Computed values

DFT-PBEsol predicts that ZrYSb (space group P4/nmm, No. 129) (remark: without LO-TO splitting) has a highest-frequency Γ mode without LO–TO splitting of 235 cm⁻¹.
SevenNet-l3i5+D3(BJ) (machine-learned potential) predicts that AcCsSSe (space group R3m, No. 160) (remark: without LO-TO splitting) has a highest-frequency Γ mode without LO–TO splitting of 200 cm⁻¹.
DFT-PBEsol gives GaAuZr (space group P6$_3$mc, No. 186) (remark: without LO-TO splitting) a highest-frequency Γ mode without LO–TO splitting of 217 cm⁻¹.
MACE-MPA-0+D3(BJ) (machine-learned potential) gives Mg$_2$Be$_2$STe$_3$ (space group P-4m2, No. 115) (remark: without LO-TO splitting) a highest-frequency Γ mode without LO–TO splitting of 482 cm⁻¹.